Computed values

amorphous SiO$_{2}$ with 4.1 OH groups/nm², C atom (in a molecule with no bond to the surface; bonded to 3 H and C) of intact adsorbed BuNH2, surface coverage 0.69 nm⁻²; PBEsol ΔSCF on r²SCAN+rVV10 geometries (remark: not checked against measurements; one small patch, and a learned potential made the glass; the surface is metastable, as it has a lower form); core-level C 1s binding-energy shift (relative to C bonded to 3 H and C in gaseous BuNH2) -1.14 eV